compound, symmetry, case, functional, remark, result
AgCuNiSn, Ama2, -, r2SCAN+rVV10, -, ΔH_f 0.03 eV atom⁻¹
Co₃PtPd, R3m, -, EAM (force field), -, Hill shear modulus 62.22 GPa; Hill-averaged Young's modulus 168.7 GPa; elastic stiffness constant C11 301.7 GPa; elastic stiffness constant C12 156.2 GPa; elastic stiffness constant C13 133.6 GPa; elastic stiffness constant C33 303.9 GPa
NbVO₅, P1̄, -, LC-ωPBE, -, calculated band gap 8.47 eV
Hf4TaNb3N8, Pm, -, r2SCAN-L, -, density of electronic states g(E) within roughly 0.4 eV on either side of the Fermi level 0.266 states/eV per atom
InAl2As2Sb, I-4m2, -, LDA, -, hole conductivity effective mass (directional harmonic mean) 0.117 m0
SrTl, Pm3̄m, "(110) face, 17.0 Å thick", HSE06, -, WF 2.96 eV
Sc₄IrCoNi₂, R3̄m, "(112̄0) face, 11.1 Å thick", r2SCAN, -, γ_surf 1.64 J/m²
NbMoAg₂Al₄, Pmm2, -, r2SCAN, -, density of electronic states g(E) within roughly 0.4 eV on either side of the Fermi level 0.634 states/eV per atom
InGa5PAs5, Cm, -, GFN1-xTB (tight binding), -, shear sound speed (polycrystalline) 2.375 km/s; Θ_D (elastic) 274.1 K
FeSi2, P4/mmm, "Ir substituting for Si, 1 in 16", optB86b-vdW, -, density of electronic states g(E) within roughly 0.4 eV on either side of the Fermi level 0.417 states/eV per atom
Mg2Hg3Zn2Te7, Cm, -, r2SCAN, -, a-axis lattice constant 19.71 angstrom; cell length b 4.532 angstrom; unit-cell edge length c 11.10 angstrom; interaxial angle β in the conventional cell 111.7 deg
SrAl₂As₂, P6₃/mmc, "V_Al (q = 0) defect, 40-atom simulation cell, with respect to the elemental phases", HSE06, doubtful: it includes the strain energy of another functional's geometry, defect formation enthalpy ΔH_f 3.39 eV
Fe₂Ge, P6̄2m, "(101̄0) face, 11.4 Å thick", PBEsol, -, WF 4.76 eV
Ag₂In, Pnma, "(010) face, 6.3 Å thick", r2SCAN, -, average nearest-neighbor distance 2.893 angstrom; slab thickness d between the centres of the outermost atoms 4.513 angstrom; minimum interatomic distance 2.854 angstrom
cubic SrTiO3, Pm-3m, "Ir substituting for Sr, 1 in 8", PBEsol, doubtful: the cell's symmetry or starting geometry may have kept it from a lower structure, total magnetization of the cell 3 μ_B; maximum site-projected spin moment 2.316 μ_B
Co2NiPt3Si6, Pm, -, PET-OMat-S (machine-learned potential), -, shear sound speed (polycrystalline) 2.608 km/s; Θ_D (elastic) 369.6 K
ZnPVO5, C2/c, "neutral P vacancy, 32-atom cell, from the pure elements", r2SCAN+D3(BJ), -, defect formation enthalpy ΔH_f 5.06 eV
AuCu₈, I4/mmm, "(110) face, 10.9 Å thick", r2SCAN, -, γ_surf 1.83 J/m²
Hf₂Si (dihafnium silicide), P6̄2m, -, rev-vdW-DF2, -, density of electronic states g(E) within roughly 0.4 eV on either side of the Fermi level 0.520 states/eV per atom
Pt₄S₂Se₃Te₃, P1, "Te_Pt (q = 0) defect (next to 2 S and 4 Te), 24-atom simulation cell, with respect to the elemental phases", PET-OMat-S (machine-learned potential), doubtful: it includes the strain energy of another functional's geometry, defect formation enthalpy ΔH_f 2.12 eV
CaCoNi₂Ga₄, R3̄m, -, AM05, -, density of electronic states g(E) within roughly 0.2 eV on either side of the Fermi level 0.545 states/eV per atom
Hf₃Ta₂Se₁₀, C2/m, -, r2SCAN+D3(BJ), -, ΔH_f -1.28 eV atom⁻¹
WTiSiGe₃, C2, "(100) face, 4.2 Å thick", HSE06, -, calculated band gap 0.00 eV
Pd₃In₇, Im3̄m, "Bi_Pd defect, substitution level 1/12", r2SCAN+D3(BJ)-ATM+SOC, -, density of electronic states g(E) within roughly 0.4 eV on either side of the Fermi level 0.276 states/eV per atom